Calculated properties

## rhombohedral InGaZnO4 (R3m) with Ge substituting for 11.1% of the In (1.4×10²¹ dopants per cm³), crystalline, Ga and Zn in distinct layers, ordered neutral dopants, lattice constants fixed at pristine r2SCAN values, SOC neglected
HSE06 on r2SCAN geometries results
remark: not checked against measurements
Fermi energy measured from the bottom of the conduction band in the dopant-free host with as many added electrons and a uniform neutralizing background: 1.374 eV

## selenium-doped InP (F-43m) with a dopant concentration of 7.3×10²⁰ atoms/cm³ (3.7% of the phosphorus replaced), non-SOC calculation, ordered array of charge-neutral dopants, undoped r2SCAN+rVV10 cell parameters
HSE06 on r2SCAN geometries results
remark: not checked against measurements; the Fermi level is uncertain; the sampled k-points may miss some valleys
E_F − E_CBM: 1.057 eV

## heavily phosphorus-doped SiGe (F-43m, 1.5×10²¹ dopant atoms/cm³ on 6.25% of the germanium sites), ordered alloy, periodically repeated neutral dopants, lattice constants fixed at the undoped r2SCAN values, no SOC
TASK on r2SCAN geometries results
remark: not checked against measurements; the sampled k-points may miss some valleys
E_F − E_CBM: 0.356 eV

## P63mc phase of GaN incorporating 2.7×10²¹ Sn atoms per cm³ in place of 6.25% of its Ga atoms, regularly spaced neutral dopants, constrained to the pristine r2SCAN cell, no SO coupling
r2SCAN meta-GGA results
remark: not checked against measurements
Fermi energy measured from the bottom of the conduction band in the dopant-free host with as many added electrons and a uniform neutralizing background: 1.897 eV

## 3C-SiC (F-43m) with Te on 3.12% of the Si sites (1.5×10²¹ cm⁻³), periodic array of neutral dopants, at the undoped r2SCAN lattice, site symmetry -43m, no spin-orbit coupling
HSE06 on r2SCAN geometries results
remark: not checked against measurements; another form is close in energy, and other methods may prefer it
Fermi energy referenced to the CBM (RBA, dopant-free host, same electron density): 0.983 eV
Fermi-level density of states N(E_F) for the same number of electrons in rigid host bands: 5.4e+21 per eV per cm³

## hexagonal SiC (4H, P6₃mc) containing 3.8×10²⁰ P atoms/cm³ in place of 0.781% of the Si atoms, ordered array of neutral impurities on quasi-cubic (k) sites, 4 nearest-neighbor C, pure host's r2SCAN lattice, local symmetry 3m, spin-orbit coupling neglected
TASK on r2SCAN geometries results
remark: not checked against measurements; another form is close in energy, and other methods may prefer it
Fermi energy measured from the bottom of the conduction band in the dopant-free host with as many added electrons and a uniform neutralizing background: 0.246 eV

## heavily germanium-doped GaAs (F-43m, 1.4×10²¹ dopant atoms/cm³ on 6.25% of the gallium sites), regularly spaced neutral dopants, constrained to the pristine r2SCAN cell, no SO coupling
TASK on r2SCAN geometries results
remark: not checked against measurements; the sampled k-points may miss some valleys
Fermi energy measured from the bottom of the conduction band in the dopant-free host with as many added electrons and a uniform neutralizing background: 0.802 eV

## phosphorus-doped SiGe (F-43m) with a dopant concentration of 2.2×10²⁰ atoms/cm³ (0.926% of the silicon replaced), ordered alloy, periodically repeated neutral dopants, lattice constants fixed at the undoped r2SCAN values, no SOC
r2SCAN meta-GGA results
remark: not checked against measurements
Fermi energy measured from the bottom of the conduction band in the dopant-free host with as many added electrons and a uniform neutralizing background: 0.105 eV

## rhombohedral InGaZnO4 (R3m) with W substituting for 11.1% of the Ga (1.4×10²¹ dopants per cm³), Ga and Zn on separate crystal planes, periodically arranged neutral dopants, cell fixed to the undoped r2SCAN one, site point group m, spin-orbit interaction omitted
LAK on r2SCAN geometries results
remark: not checked against measurements; another form is close in energy, and other methods may prefer it
E_F − E_CBM: 1.260 eV

## monoclinic β-Ga2O3 (C2/m) with 1.67% of the O atoms replaced by Cl (9.5×10²⁰ cm⁻³), periodic array of neutral dopants, site beside 3 Ga (1 of them tetrahedral), at the undoped r2SCAN lattice, no spin-orbit coupling
HSE06 on r2SCAN geometries results
remark: not checked against measurements
Fermi energy measured from the bottom of the conduction band in the dopant-free host with as many added electrons and a uniform neutralizing background: 1.071 eV

## beta-Ga2O3 (C2/m) containing 3.2×10²¹ tin atoms per cubic centimeter in place of 8.33% of its gallium atoms, neutral dopant in a periodic supercell, site coordinated by 6 O, undoped r2SCAN lattice parameters, C_s site symmetry, without SOC
HSE06 on r2SCAN geometries results
remark: not checked against measurements
Fermi energy referenced to the CBM (RBA, dopant-free host, same electron density): 1.933 eV
Fermi-level density of states N(E_F) for the same number of electrons in rigid host bands: 3.4e+21 per eV per cm³

## heavily tellurium-doped InP (F-43m, 1.2×10²¹ dopant atoms/cm³ on 6.25% of the phosphorus sites), non-SOC calculation, ordered array of charge-neutral dopants, undoped r2SCAN+rVV10 cell parameters
LAK on r2SCAN geometries results
remark: not checked against measurements
Fermi energy referenced to the CBM (RBA, dopant-free host, same electron density): 0.910 eV
Fermi-level density of states N(E_F) for the same number of electrons in rigid host bands: 8.1e+21 per eV per cm³

## rhombohedral InGaZnO4 (R3m) with Ti substituting for 25% of the In (3.1×10²¹ dopants per cm³), crystalline, Ga and Zn in distinct layers, ordered neutral dopants, lattice constants fixed at pristine r2SCAN values, SOC neglected
r2SCAN meta-GGA results
remark: not checked against measurements; dopant states pin the Fermi level, so the carrier count is an estimate
E_F − E_CBM: 0.748 eV

## silicon-doped InAs (F-43m) with a dopant concentration of 5.6×10²⁰ atoms/cm³ (3.12% of the indium replaced), non-SOC calculation, ordered array of charge-neutral dopants, undoped r2SCAN+rVV10 cell parameters
TASK on r2SCAN geometries results
remark: not checked against measurements; the sampled k-points may miss some valleys
Fermi energy measured from the bottom of the conduction band in the dopant-free host with as many added electrons and a uniform neutralizing background: 1.258 eV

## 3C-SiC (F-43m) with Te on 6.25% of the C sites (3.0×10²¹ cm⁻³), periodic array of neutral dopants, at the undoped r2SCAN lattice, no spin-orbit coupling
r2SCAN meta-GGA results
remark: not checked against measurements
Fermi energy referenced to the CBM (RBA, dopant-free host, same electron density): 1.404 eV
Fermi-level density of states N(E_F) for the same number of electrons in rigid host bands: 8.1e+21 per eV per cm³

## InGaZnO4 (R3m) with Sn on 25% of the Ga sites (3.1×10²¹ cm⁻³), crystal with Ga and Zn in separate layers, periodic array of neutral dopants, at the undoped r2SCAN lattice, no spin-orbit coupling
TASK on r2SCAN geometries results
remark: not checked against measurements
Fermi energy referenced to the CBM (RBA, dopant-free host, same electron density): 1.899 eV
Fermi-level density of states N(E_F) for the same number of electrons in rigid host bands: 3.3e+21 per eV per cm³